{"formula": "oxidation by aqueous H₂O₂ plus HCl of the Si-Si back bond of SiHF-Si on an edge of an H-capped Si10 cluster ((100) model)", "case": "microsolvated by 3 additional waters, 1 M etchant with its components preassociated, oxidation in a single step", "xc": "r²SCAN-D4/SMD//B3LYP-D4", "remark": "this method missed its lab check; the change with temperature is unreliable", "log10 of the per-bond transition state theory rate in s⁻¹ at 80 °C with 1 M preformed etchant complex": 3.0}
{"formula": "Ru(acac)2(CO)₂* → Ru(acac)(CO)₂* + acac* on Ru(101̄5) with 4.1 CH₃ nm⁻² preadsorbed", "case": "1.69 nm² cell, acac: acetylacetonate", "xc": "RPBE//rev-vdW-DF2", "remark": "any barrier to entering the layer is left out; DFT didn't follow the whole path", "transition-state energy relative to the gas-phase reactant [eV]": 2.76}
{"formula": "Ge", "case": "interstitial Mn atom, at the measured lattice, charge +1, spin 2, about C3v symmetry, nucleus: Ge with 4 Ge at 2.45 Å, 4.91 Å from the atom with the most spin", "xc": "PBEsol on HSE06 geometries", "remark": "the isotropic part lacks core polarization", "⁷³Ge Fermi contact hyperfine interaction [MHz]": 4.48, "⁷³Ge axial hyperfine parameter b (defined by A∥ = a + 2b) [MHz]": -0.10}
{"formula": "the gas-phase ligand exchange HfH(CH3O)3 + SiH4 → HfH2(CH3O)2 + SiH3OCH3", "xc": "transition-state theory with Eckart tunneling on ωB97M-V//ωB97X-D3(BJ)", "remark": "not checked against measurements", "log10 of the per-collision reaction probability at 100 °C in the high-pressure limit": -11.9, "log10 of the per-collision reaction probability at 200 °C in the high-pressure limit": -9.8, "log10 of the per-collision reaction probability at 300 °C in the high-pressure limit": -8.7, "log10 of the per-collision reaction probability at 400 °C in the high-pressure limit": -8.0}
{"formula": "α-Al₂O₃", "case": "Os incorporated on the Al sublattice, charge 0, spin 1/2, about C3 symmetry, nucleus: O with 4 Al at 1.84 to 1.99 Å, 4.39 Å from the atom with the most spin, mean of 3 alike", "xc": "HSE06", "¹⁷O isotropic hyperfine coupling constant [MHz]": -1.43, "axial component of the ¹⁷O hyperfine tensor, (A∥ − A_iso)/2 [MHz]": -0.35, "nuclear quadrupole coupling constant of ¹⁷O [MHz]": 2.22, "asymmetry parameter of the electric-field-gradient (EFG) tensor": 0.29, "atomic spin population (Voronoi partitioning) [electrons]": 0.001, "Np↑ − Np↓ in the atom's PAW sphere [electrons]": 0.001}
{"formula": "the aqueous cleavage of the Si-Si bond of SiH(SiH3)2-SiH3 (a cluster model of silicon) by HF", "case": "4 further explicit waters, etchant at 1 mol/L, associative path", "xc": "LC-ωPBE-D3(BJ)/SMD//B3LYP-D4", "remark": "this method missed its lab check", "ΔG of the reactant complex vs. separated reactants (25 °C) [kJ mol⁻¹]": 29.6, "G_rel of the 1st TS (Si–F formation with 2-fold H transfer, 25 °C, separated reactants as reference) [kJ mol⁻¹]": 89.7, "G(adduct intermediate) − G(separated reactants) at 25 °C [kJ mol⁻¹]": 87.6, "Gibbs energy ΔG of the second TS (silicon–silicon bond cleavage and hydrogen transfer) relative to the separate reactants at 25 °C [kJ mol⁻¹]": 134.5, "ΔG(separated reactants → product complex) at 25 °C [kJ mol⁻¹]": -22.4}
{"formula": "Mo(CO)6 adsorbed on bare rutile SnO2(110)", "case": "coverage 0.78 per nm², intact", "xc": "r²SCAN+rVV10", "deformation energy of the substrate [eV]": 0.08, "deformation energy of the adsorbate [eV]": 0.17, "interaction energy of the deformed adsorbate and surface [eV]": -1.40, "nonlocal vdW term of the adsorption energy [eV]": -0.51}
{"formula": "pristine GaN(101̄0)", "case": "ordered monolayer of C6H6O (R-OH → RO* + H*, R = phenyl, H* on a surface anion), coverage 2.43 molecules nm⁻², 2 per surface cell", "xc": "optB88-vdW on rev-vdW-DF2 geometries", "remark": "not checked against measurements", "reaction energy per molecule relative to the uncoated surface and gas-phase molecules (negative = favorable) [eV]": -3.32}
{"formula": "pre-abstraction complex for Ta(CH₃)₃Cl₂ + F → Ta(CH₂)(CH₃)₂Cl₂ + HF (gas phase)", "case": "multiplicity = 2", "xc": "ωB97M-V//ωB97X-D3(BJ)", "remark": "not checked against measurements", "relative enthalpy at 298 K (vs. separated reactants) [kJ mol⁻¹]": -307.9}
{"formula": "gas-phase ligand-exchange intermediate (reactants ZrCl₄ + BBr₃, products ZrBrCl₃ + BBr₂Cl)", "case": "spin multiplicity 1, containing both the breaking and the forming bonds", "xc": "r²SCAN-D4//ωB97X-D3(BJ)", "remark": "not checked against measurements", "relative enthalpy at 298 K (vs. separated reactants) [kJ mol⁻¹]": -10.7}
{"formula": "HCOO on Rh(211) with 1.7 hfac nm⁻² preadsorbed", "case": "1.78 nm² cell, hfac: hexafluoroacetylacetonate", "xc": "rev-vdW-DF2", "remark": "the layer has a lower arrangement that the search missed; the search may have missed a lower arrangement of the layer", "Bader net charge Q_ads [e]": -0.48, "change in work function due to adsorption [eV]": -0.10, "upper end of the adsorbate's harmonic vibrational spectrum [cm-1]": 2966}
{"formula": "GaAs", "sg": "F-43m", "case": "Ni on Ga's site at the As core of the perfect 60° dislocation, Burgers vector 1/2⟨110⟩, line along ⟨110⟩, glide plane (111), core structure: glide set, with a 5/7 ring and a single period, one defect per 16.0 Å of line", "xc": "r2SCAN", "remark": "this method missed its lab check in Si; includes the potential of a charged line, which depends on the cell; an electronic state is unsure", "defect–dislocation binding energy for q = -1, positive for attraction [eV]": 0.46}
{"formula": "atomic H adsorbed on Al-terminated θ-CuAl2(001) precovered with 21.9 H per nm²", "case": "in-plane cell area 1.46 nm²", "xc": "r²SCAN+rVV10//rev-vdW-DF2", "remark": "the same calculation in rev-vdW-DF2 missed its lab check on clean surfaces; the surface itself rearranges", "E_form (ref. H₂(g)) [eV]": 0.12, "shift in adsorption energy vs. the clean surface (positive if weaker) [eV]": 0.20}
{"formula": "amorphous In-Zn-O with In:Zn = 2:1", "case": "O atom (bonded to 3 In and 1 Zn; 3.94 Å from the defect) at interstitial H (charge -1; as a hydroxyl; nearest metals Zn at 2.1 Å, Zn at 2.4 Å, In at 2.7 Å, In at 2.8 Å and In at 2.9 Å)", "xc": "HSE06 on r²SCAN geometries", "remark": "such values missed their lab check; a learned potential made the glass; it may ionize in a larger cell; metals trap two of the electrons, and in HSE06 such forms are almost never as stable as charge +1", "C_Q(¹⁷O) [MHz]": -1.99}
{"formula": "cubic BP", "case": "interstitial Co atom, 300 K, defect conc. 1E20/cm3, q = +1, 2 unpaired e⁻, relaxation-time approx., excl. free-carrier scattering", "xc": "PBEsol (partly with r²SCAN force constants) + T-matrix and Boltzmann transport", "remark": "the same calculation in r2SCAN missed its lab check on dopants that give free carriers; leaves out scattering by the defect's spin or reorientation; from a small supercell, whose images affect the defect strongly", "frequency at which the cumulative κL reaches 50% of its total [THz]": 3.3, "MFP below which phonons contribute 50% of the lattice thermal conductivity [nm]": 500}
{"formula": "decomposition of WO₂Cl₂* to WOCl₂* + O* over silicon-terminated tetragonal WSi₂(112) with preadsorbed iodine (5.6 atoms/nm²)", "case": "in-plane cell area 1.24 nm²", "xc": "harmonic transition-state theory on r²SCAN+rVV10//rev-vdW-DF2", "remark": "the same calculation in rev-vdW-DF2 missed its lab check on clean surfaces' barriers; the surface itself rearranges; the layer rearranges into a lower form than its reference; an adsorbed state may be short-lived; counts from the reactant's rearranged layer; the top may be too high, as its layer is in a higher form than the reactant's; may include a further rebuilding of the surface; may be too fast, as any rise to the separated fragments isn't counted", "lg(k_fwd/s⁻¹) at 200 °C": 4.7, "lg(k_fwd/s⁻¹) at 300 °C": 6.2, "lg(k_fwd/s⁻¹) at 400 °C": 7.2}